Simulation summary

At the r²SCAN level, Au₆Mg₅Ge (space group Cmmm, No. 65) shows a volume per atom of 17.6 Å3/atom.
According to r²SCAN, ZnCuBa₂O₄ (space group P4/mmm, No. 123) has a volume per atom of 17.5 Å3/atom.